When substitutional Ru (Ru_C) in cubic diamond (C) (charge +1, spin 1/2, about D2d symmetry, nucleus: C with 4 C at 1.51 to 1.56 Å, 2.58 Å from the atom with the most spin, mean of 8 alike) is calculated with r2SCAN on HSE06 geometries (remark: not a gapped ground state in this method; in a test radical the isotropic part was over 25% off the all-electron value), the carbon-13 contact hyperfine coupling is 4.62 MHz and the axial component b of the carbon-13 hyperfine tensor (A∥ = a + 2b) is 0.87 MHz.